According to r2SCAN+D3(BJ), ReW3S7Te [P3m1, no. 156] has a calculated band gap Eg of 0.00 eV.
At the SG4 level, Ga6IrBa [P4/mmm, no. 123] shows a calculated band gap Eg of 0.00 eV.
At the r2SCAN+rVV10 level, Al5Ni2Hf [I4/mmm, no. 139] ((001) in-plane biaxial strain of -1.5%) shows a calculated band gap Eg of 0.00 eV.
According to HSE06, ZrCo2P2 [I4/mmm] has a calculated band gap Eg of 0.00 eV.
According to HSE06, ordered MgSe0.125Te0.875 [Pmm2, no. 25] (+1.5% strain applied along the [010] axis) has a calculated band gap Eg of 3.01 eV.
According to r2SCAN0, LiC2Se2 [C2/m] has a calculated band gap Eg of 1.85 eV.
At the rMGGAC level, InCs2Cl5 [P4/mmm, no. 123] (+1% strain applied along the [100] axis) shows a calculated band gap Eg of 4.11 eV.
According to r2SCAN, As2SSe2 [R-3m, no. 166] (at 8 gigapascals) (remark: doubtful: the gap is so narrow that the bands may be crossed or inverted) has a calculated band gap Eg of 0.08 eV. Experiment gives As2SSe2 (amorphous) at ambient pressure an optical gap of 1.62 eV (298 K, photon energy where absorption coefficient is about 8 cm-1, optical transmission).
At the HSE06 level, Ga2Hf3 [P4/mbm, no. 127] (in the Hf3Si2 lattice) shows a calculated band gap Eg of 0.00 eV.
At the WC level, Au2Mg2Ba [I4/mmm, no. 139] (+1.5% strain applied along the [001] axis) shows a calculated band gap Eg of 0.00 eV.
According to HSE06, Pt2HfNbSe8 [C2/m, no. 12] (in the NbHfPt2S8 lattice) has a calculated band gap Eg of 0.00 eV.
According to MS-PBEl, Ni3PtPd2 [R-3m, no. 166] has a calculated band gap Eg of 0.00 eV.
According to HSE06, In2LiAgTe4 [Fmm2, no. 42] has a calculated band gap Eg of 1.29 eV.
According to mBJ, GaZnAgS3 [Cm, no. 8] ((001) in-plane biaxial strain of +2%) has a calculated band gap Eg of 1.85 eV.
According to HSE06+D3(BJ), ordered Hf0.25Zr0.5Ti0.25Te2 [P2/m, no. 10] (at 8 gigapascals) has a calculated band gap Eg of 0.00 eV.
According to PBE0-1/3, PuF3 [P63/mmc, no. 194] has a calculated band gap Eg of 6.05 eV.
At the HSE06 level, AlIr6Li5 [Immm, no. 71] (in the Mg5Ir6Al lattice) shows a calculated band gap Eg of 0.00 eV.
According to r2SCAN, AgOsTaO6 [P312, no. 149] has a calculated band gap Eg of 0.00 eV.
According to MS-B86bl, CoLuGe3 [I4mm, no. 107] has a calculated band gap Eg of 0.00 eV.
At the revTPSS level, Ti3TaNb2GeSi2 [Ima2] shows a calculated band gap Eg of 0.00 eV.
At the LDA level, V6MoFe [Pm-3] shows a calculated band gap Eg of 0.00 eV.
At the WC level, monoclinic CaC2-III shows a calculated band gap Eg of 2.18 eV.
At the SCAN+rVV10 level, TcTlCsFCl5 [P42mc, no. 105] shows a calculated band gap Eg of 0.00 eV.
At the HSE06 level, Ca2BO3F [R-3c] (on the lattice of Cd2BO3F) shows a calculated band gap Eg of 5.30 eV.
At the PBEsol level, La2Dy2Ge2O [I4/mmm] shows a calculated band gap Eg of 0.00 eV.
According to HLE16, MgTiIrGa [F-43m] has a calculated band gap Eg of 0.77 eV.
At the HSE06@PBE level, a two-dimensional (2D) nanosheet of As2Se3 shows a calculated band gap Eg of 1.14 eV.
According to evGW0@PBEsol, Y2ZnGeN4 [I-42m, no. 121] has a calculated band gap Eg of 1.49 eV.
At the HSE06 level, GdLa6Se8 [Fm-3m, no. 225] ((001) in-plane biaxial strain of -3.6%, no out-of-plane cell relaxation) shows a calculated band gap Eg of 0.00 eV.
According to DD-r2SCANH, AlInSrF6 [P312, no. 149] has a calculated band gap Eg of 6.89 eV.
According to rVV10, ReHfSe3Te [P3m1, no. 156] has a calculated band gap Eg of 0.00 eV.
According to PBEsol, Al2TaTi3C2 [P-3m1, no. 164] (in the Hf3TaAl2C2 lattice) has a calculated band gap Eg of 0.00 eV.